Calculated properties

Formula, Symmetry, Case, Functional, Result
NiUP2, "P4/nmm, #129", -, DFT-PBEsol, elastic constant C13 123.8 GPa; elastic constant C33 196.5 GPa; elastic constant C44 83.23 GPa; largest spin moment on one atom 1.093 μB; Poisson's ratio (Hill average) 0.301; longitudinal speed of sound in a polycrystal 5.105 km/s
AuPb2O2I, "R-3m, #166", -, DFT-PBEsol, elastic constant C13 47.51 GPa; elastic constant C33 93.29 GPa; elastic constant C44 4.09 GPa; Poisson's ratio (Hill average) 0.429; longitudinal speed of sound in a polycrystal 2.723 km/s; transverse speed of sound in a polycrystal 0.963 km/s
Sn2AuPd, "P-3m1, #164", under 2 GPa, DFT-r2SCAN, elastic constant C13 90.27 GPa; elastic constant C33 172.3 GPa; elastic constant C44 51.95 GPa; Poisson's ratio (Hill average) 0.380; longitudinal speed of sound in a polycrystal 3.784 km/s; transverse speed of sound in a polycrystal 1.663 km/s
Al3CrZr3Si2, "P-62m, #189", -, DFT-PBEsol, elastic constant C13 99.13 GPa; elastic constant C33 219.2 GPa; elastic constant C44 109.7 GPa; largest spin moment on one atom 1.161 μB; Poisson's ratio (Hill average) 0.252; longitudinal speed of sound in a polycrystal 6.865 km/s
GaRu3Cr2, "P4/mmm, #123", -, DFT-PBEsol, elastic constant C13 217.3 GPa; elastic constant C33 330.5 GPa; elastic constant C44 153.5 GPa; largest spin moment on one atom 1.504 μB; magnetocrystalline anisotropy (positive for an easy axis) 0.019 meV/atom; magnetocrystalline anisotropy per volume (positive for an easy axis) 0.238 MJ/m³
MoS2 (moly disulfide), "R-3m, #166", lattice parameters set to NbS2 values, HSE06+D3(BJ), elastic constant C13 3.09 GPa; elastic constant C33 56.19 GPa; elastic constant C44 16.64 GPa; Poisson's ratio (Hill average) 0.110
NiS2 (nickel disulphide), "P-3m1, #164", -, r2SCAN+D3(BJ), elastic constant C13 33.50 GPa; elastic constant C33 42.50 GPa; elastic constant C44 17.13 GPa; Poisson's ratio (Hill average) 0.274
Na2CsCl3, "P-3m1, #164", -, DFT-PBEsol, elastic constant C13 15.93 GPa; elastic constant C33 37.23 GPa; elastic constant C44 15.70 GPa; Poisson's ratio (Hill average) 0.276; longitudinal speed of sound in a polycrystal 3.496 km/s; transverse speed of sound in a polycrystal 1.944 km/s
CoLaAs, "I4_1md, #109", lattice parameters set to LaPtAs values, DFT-r2SCAN, elastic constant C13 30.98 GPa; elastic constant C33 146.8 GPa; elastic constant C44 42.22 GPa; largest spin moment on one atom 1.577 μB; Poisson's ratio (Hill average) 0.213; longitudinal speed of sound in a polycrystal 4.377 km/s
Al2LuScO6, "P-3m1, #164", -, DFT-PBEsol, elastic constant C13 152.2 GPa; elastic constant C33 305.4 GPa; elastic constant C44 135.5 GPa; Poisson's ratio (Hill average) 0.287; longitudinal speed of sound in a polycrystal 7.637 km/s; transverse speed of sound in a polycrystal 4.171 km/s
AlFe2RuC, "P4/mmm, #123", -, DFT-PBEsol, elastic constant C13 19.84 GPa; elastic constant C33 428.6 GPa; elastic constant C44 89.96 GPa; largest spin moment on one atom 1.434 μB; magnetocrystalline anisotropy (positive for an easy axis) -0.040 meV/atom; magnetocrystalline anisotropy per volume (positive for an easy axis) -0.580 MJ/m³
Pd2Ir, "I4/mmm, #139", lattice parameters set to CoPd2 values, DFT-PBEsol, elastic constant C13 323.6 GPa; elastic constant C33 482.1 GPa; elastic constant C44 188.5 GPa; Poisson's ratio (Hill average) 0.339; longitudinal speed of sound in a polycrystal 5.760 km/s; transverse speed of sound in a polycrystal 2.842 km/s